compound  symmetry  case  functional  remark  result
SnTiO3  P21/m  -  DFT-LDA  doubtful: it includes the strain energy of another functional's geometry  energy of formation -2.6 eV per atom
V3Ta2TiN6  P3m1, #156  -  HSE06 hybrid DFT  -  energy of formation -1.3 eV per atom
Rb2SeCl4Br2  I4/mmm, #139  -  HSE12s  -  theoretical band gap 2.7 eV
LaInRb2S4  P2/m, #10  -  SevenNet-l3i5 (machine-learned potential)  -  bulk modulus 38 GPa
titanium monosulfide (TiS)  P-6m2, #187  sheared by +2.25% between the [1-100] and [0001] axes  r2SCAN+D3(BJ)-ATM  -  density of states within about 0.2 eV of the Fermi level 0.160 states/eV per atom; mean Fermi velocity 2.414 10⁵ m/s; energy relative to the unstrained cell 3.495 meV/atom; shear stress 3.400 GPa
ZnSn2PbTe4  C2/m, #12  keeping the CdSn2ZnTe4 lattice  r2SCAN meta-GGA  -  density of states within about 0.2 eV of the Fermi level 0.157 states/eV per atom
Ag2RuW  I-4m2, #119  -  HSE06 hybrid DFT  -  energy of formation 0.7 eV per atom
Pd2AuIn2  P3m1  -  DFT (PBEsol)  -  elastic constant C33 247.2 GPa; elastic constant C44 14.72 GPa; Drude plasma energy (mean over directions) 6.408 eV; Drude plasma energy (in the basal plane) 7.064 eV; Drude plasma energy (along c) 4.835 eV; resistivity times mean free path, ρλ (mean over directions) 11.00 10⁻¹⁶ Ω m²
Pb5S2Se2Te  R3m, #160  +1% uniaxial strain parallel to [0001]  MACE-MPA-0 (machine-learned potential)  -  volume 30 Å³ per atom
BaIrO2  Cmcm  -  mBEEF  doubtful: it includes the strain energy of another functional's geometry  energy of formation -1.7 eV per atom
Ti6InSb2  P-62m  -  BLYP  -  density of states within about 0.2 eV of the Fermi level 0.603 states/eV per atom
D022 NbAl3  I4/mmm  -1.5% uniaxial strain along [100]  WC  -  lowest optical phonon at the zone centre (negative if imaginary) 172.0 cm⁻¹
FeCo2AlC  P4/mmm  -1% biaxial strain in the (100) plane  DFT-LDA  -  density of states within about 0.2 eV of the Fermi level 0.970 states/eV per atom; spin polarisation near the Fermi level -10.25 %; largest spin moment on one atom 0.123 μB
In3AlSbP3  Pm  -  PET-OMAD-S (machine-learned potential)  -  volume 26 Å³ per atom
AlW  Pmma, #51  -  HISS  -  density of states within about 0.2 eV of the Fermi level 0.400 states/eV per atom; mean Fermi velocity 5.736 10⁵ m/s
Pt2NiBa2  P-3m1, #164  -  HISS  -  bulk modulus 28 GPa